Simulation summary

LuThPt2 (Pmn21)
functional: DFT-r2SCAN
crystallographic density Dx: 14.66 g/cm³
E_hull (compound itself excluded from the hull): 31 meV per atom
cohesive energy (E_coh): 6.74 eV per atom
DOS at EF: 0.73 per eV per atom

Hf3TaC4 (Pm-3m)
functional: DFT-PBE
crystallographic density Dx: 13.04 g/cm³
E_hull (compound itself excluded from the hull): 4 meV per atom
cohesive energy (E_coh): 8.21 eV per atom
DOS at EF: 0.20 per eV per atom

Li2AgSn2 (I41/amd)
functional: derived from the RPA on formation and cohesion (on PBEsol's orbitals)
RPA-calculated energy of formation per atom of lithium: -0.85 eV

Ir2MnSb (I4/mmm)
functional: DFT-r2SCAN
crystallographic density Dx: 15.02 g/cm³
E_hull (compound itself excluded from the hull): 200 meV per atom
cohesive energy (E_coh): 5.21 eV per atom
DOS at EF: 0.31 per eV per atom

As2TeSe (P21/m)
functional: vdW-DF-cx
net magnetization: 0.00 μB per atom

CaY2Pt (Pnma)
functional: DFT-PBE
atomic volume: 28.6 Å3/atom

Ba6YCu3 (P-3m1)
functional: DFT-r2SCAN
net magnetization: 0.03 μB per atom

L21 Ni2MnAl
functional: DFT-r2SCAN
net magnetization: 1.00 μB per atom